monoclinic HfO<sub>2</sub> (No. 14), Lu<sub>Hf</sub>–N<sub>O</sub> by r²SCAN (remark: the host may rearrange around Lu_Hf–N_O(+1)) → binding energy E<sub>b</sub> ((Lu<sub>Hf</sub>–N<sub>O</sub>)<sup>+1</sup> formed from Lu<sub>Hf</sub><sup>-1</sup> + N<sub>O</sub><sup>+2</sup>, positive = bound) 0.60 eV
corundum (Al<sub>2</sub>O<sub>3</sub>), C<sub>Al</sub>–C<sub>Al</sub> by PBE0 → binding energy E<sub>b</sub> ((C<sub>Al</sub>–C<sub>Al</sub>)<sup>+4</sup> formed from C<sub>Al</sub><sup>+2</sup> + C<sub>Al</sub><sup>+2</sup>, positive = bound) 0.55 eV, binding energy E<sub>b</sub> ((C<sub>Al</sub>–C<sub>Al</sub>)<sup>+3</sup> formed from C<sub>Al</sub><sup>+1</sup> + C<sub>Al</sub><sup>+2</sup>, positive = bound) 1.09 eV, binding energy E<sub>b</sub> ((C<sub>Al</sub>–C<sub>Al</sub>)<sup>+2</sup> formed from C<sub>Al</sub><sup>+1</sup> + C<sub>Al</sub><sup>+1</sup>, positive = bound) 1.44 eV, binding energy E<sub>b</sub> ((C<sub>Al</sub>–C<sub>Al</sub>)<sup>-2</sup> formed from C<sub>Al</sub><sup>-1</sup> + C<sub>Al</sub><sup>-1</sup>, positive = bound) 4.61 eV
HfZrO4 (Pc), C on O's site next to La on Zr's site, an ordered alloy by HSE06 → binding energy E<sub>b</sub> (Fermi level at the conduction band minimum, positive = bound) -0.87 eV, binding energy E<sub>b</sub> (neutral pair from neutral constituents, positive = bound) 3.11 eV
4H-SiC (No. 186), Be<sub>Si</sub>–P<sub>C</sub> by HSE06 → binding energy E<sub>b</sub> ((Be<sub>Si</sub>–P<sub>C</sub>)<sup>+1</sup> formed from Be<sub>Si</sub><sup>0</sup> + P<sub>C</sub><sup>+1</sup>, positive = bound) 1.17 eV, binding energy E<sub>b</sub> ((Be<sub>Si</sub>–P<sub>C</sub>)<sup>0</sup> formed from Be<sub>Si</sub><sup>-1</sup> + P<sub>C</sub><sup>+1</sup>, positive = bound) 1.38 eV, binding energy E<sub>b</sub> ((Be<sub>Si</sub>–P<sub>C</sub>)<sup>-1</sup> formed from Be<sub>Si</sub><sup>-2</sup> + P<sub>C</sub><sup>+1</sup>, positive = bound) 1.83 eV
beta-Ga2O3 (C2/m), Al on Ga's site next to S on O's site by HSE06 → binding energy E<sub>b</sub> (Fermi level in the middle of the gap, positive = bound) -0.18 eV, binding energy E<sub>b</sub> (Fermi level at the conduction band minimum, positive = bound) -0.18 eV, binding energy E<sub>b</sub> (neutral pair from neutral constituents, positive = bound) -0.18 eV
baddeleyite (ZrO<sub>2</sub>), Ca<sub>Zr</sub>–Mg<sub>Zr</sub> by HSE06 (remark: the host may rearrange around Ca_Zr–Mg_Zr(0); the host may rearrange around Ca_Zr(0)) → binding energy E<sub>b</sub> (neutral pair from neutral constituents, positive = bound) 0.85 eV
GaN, Li<sub>Ga</sub>–Zn<sub>Ga</sub> by HSE06 → binding energy E<sub>b</sub> ((Li<sub>Ga</sub>–Zn<sub>Ga</sub>)<sup>-1</sup> formed from Li<sub>Ga</sub><sup>0</sup> + Zn<sub>Ga</sub><sup>-1</sup>, positive = bound) 0.29 eV, binding energy E<sub>b</sub> ((Li<sub>Ga</sub>–Zn<sub>Ga</sub>)<sup>-2</sup> formed from Li<sub>Ga</sub><sup>-1</sup> + Zn<sub>Ga</sub><sup>-1</sup>, positive = bound) -0.15 eV, binding energy E<sub>b</sub> ((Li<sub>Ga</sub>–Zn<sub>Ga</sub>)<sup>-3</sup> formed from Li<sub>Ga</sub><sup>-2</sup> + Zn<sub>Ga</sub><sup>-1</sup>, positive = bound) -0.98 eV